First-principles data

formula, symmetry, case, functional, remark, result
Ga2SnI6, R3, "sheet, 2 layers", rVV10, -, harmonic average of the effective mass of holes over crystal directions 2.447 m₀
Zr3S5Te, No. 157, -, rVV10, -, harmonic average of the effective mass of holes over crystal directions 0.576 m₀; arithmetic mean of the Voigt and Reuss shear moduli 20.78 GPa; E_Hill 51.42 GPa; elastic stiffness c11 112.8 GPa; elastic stiffness c12 23.40 GPa
Ti5In6, No. 12, "point defect Ta_Ti (site 2 of 3), 1 in 15", GGA-PBEsol, -, DOS within ~0.4 eV of E_F 0.849 states/eV per atom
Cd3MgS3Se, No. 25, -, LDA, -, cell volume per atom 24 Å3/atom
BaLaTe2, No. 123, "neutral point defect Ba_La, 32-atom cell, from the pure elements", GGA-PBEsol, -, formation energy -0.6 eV
Ta3Mo5, No. 65, "neutral point defect Mo_Ta (site 2 of 2), 32-atom cell", GGA-PBEsol, -, DOS within ~0.4 eV of E_F 0.541 states/eV per atom
MgCuIn4, No. 140, "point defect Ag_Mg, 1 in 4", GGA-PBEsol, doubtful, DOS within ~0.4 eV of E_F 0.324 states/eV per atom
La2PbI2, No. 166, -, HSE06+D3, -, calculated VBM–CBM gap 0.6 eV
B1 cadmium(II) selenide, -, "point defect S_Se, 1 in 27", HSE, -, ΔE_sub 0.0 eV
SiSn, Fmmm, "neutral H interstitial, 32-atom cell", r²SCAN, -, largest atomic shift in the host crystal 0.913 angstrom
HfSnPtS6, No. 149, -, r²SCAN+rVV10, -, cell parameter a 6.209 angstrom; length of lattice vector c 5.977 angstrom; ρ 5.697 g cm⁻³; mean NN distance 2.442 angstrom; average interlayer distance d 5.977 angstrom
K2SCl6, Fm-3m, "neutral Cl-on-S antisite, 36-atom cell, from the pure elements", r²SCAN, -, formation energy 3.2 eV
Nb2CSTe, No. 156, "sheet, 2 layers", rVV10, -, calculated VBM–CBM gap 0.0 eV
Ag2Mn2TiSe6, No. 162, -, MS1, doubtful: it includes the strain energy of another functional's geometry, ΔE_f -0.6 eV per atom
Ag2Se, Pnma, "(100) surface, 10.5 Å film", HSE, "doubtful: the cells may differ in a second way, such as a distortion that only some of them made, so their differences needn't come from the stated change", ionisation energy 5.8 eV
FeNi6, R-3, "(10-11) surface, 4.1 Å film", EAM (force field), -, surface energy 2.1 J/m2